5-layer stack of MoS2 in AbA BcB CaC AbA CaC stacking, bottom-up stacking notation, uppercase anions / r²SCAN+rVV10 (remark: not checked against measurements) / mean electrostatic potential at layer 2's atoms minus layer 1's (from the bottom): -46.9 mV / electron transfer upward from layer 1 to layer 2: 1.68 ×10¹² cm⁻² / mean electrostatic potential at layer 3's atoms minus layer 2's (from the bottom): -56.1 mV / electron transfer upward from layer 2 to layer 3: 1.77 ×10¹² cm⁻² / mean electrostatic potential at layer 4's atoms minus layer 3's (from the bottom): -55.5 mV / electron transfer upward from layer 3 to layer 4: 1.78 ×10¹² cm⁻²
5-layer stack of WS2 in AbA BcB AbA BcB CbC stacking, bottom-up stacking notation, uppercase anions / optB86b-vdW (remark: not checked against measurements) / mean electrostatic potential at layer 2's atoms minus layer 1's (from the bottom): -48.8 mV / mean electrostatic potential at layer 3's atoms minus layer 2's (from the bottom): 56.4 mV / mean electrostatic potential at layer 4's atoms minus layer 3's (from the bottom): -57.3 mV / mean electrostatic potential at layer 5's atoms minus layer 4's (from the bottom): -7.9 mV
5-layer stack of BN in Ab Ca Ab Bc Ca stacking, bottom-up stacking notation, uppercase anions / optB86b-vdW (remark: not checked against measurements) / mean electrostatic potential at layer 2's atoms minus layer 1's (from the bottom): -112.5 mV / mean electrostatic potential at layer 3's atoms minus layer 2's (from the bottom): 141.5 mV / mean electrostatic potential at layer 4's atoms minus layer 3's (from the bottom): 145.0 mV / mean electrostatic potential at layer 5's atoms minus layer 4's (from the bottom): 117.9 mV
5-layer stack of WSe2 in AbA BcB CbC AcA CbC stacking, bottom-up stacking notation, uppercase anions / optB86b-vdW (remark: not checked against measurements) / mean electrostatic potential at layer 2's atoms minus layer 1's (from the bottom): -40.3 mV / mean electrostatic potential at layer 3's atoms minus layer 2's (from the bottom): 0.0 mV / mean electrostatic potential at layer 4's atoms minus layer 3's (from the bottom): 48.6 mV / mean electrostatic potential at layer 5's atoms minus layer 4's (from the bottom): -57.2 mV